DFT results

Q: What does DFT (r2SCAN) give for the (0001) facet of Ca1 Mg2 Pt3 [P6/mmm]?
A: The surface energy is 1.1 J/m2.

Q: What does hybrid DFT (HSE06) give for Ba1 Mg2 O7 Si2 [Cmcm]?
A: The calculated least direct gap is 6.29 eV.

Task: estimate the DFT (r2SCAN) result for Ti2Ni3Ir3 [Pmmm].
Answer: density 13.60 g/cm³, energy above competing phases 12 meV/atom, cohesive energy 6.21 eV/atom and states at Fermi level 0.53 per eV per atom

Q: What does DFT (r2SCAN) give for ScNbGe [P4/nmm]?
A: The formation energy is -0.7 eV/atom.